First-principles data

| crystal | symmetry | case | method | remark | result |
|---|---|---|---|---|---|
| half-Heusler MgNiSb | - | In atom occupying a Mg lattice site (InMg), 1 in 8 | HSEsol | - | density of states within about 0.4 eV of the Fermi level 0.333 states/eV per atom |
| La₃Pd | Cmcm | neutral missing La atom (VLa) (14-fold site), 24-atom cell, Pd-rich | DFT (LDA) | doubtful: it includes the strain energy of another functional's geometry | defect formation energy 1.67 eV |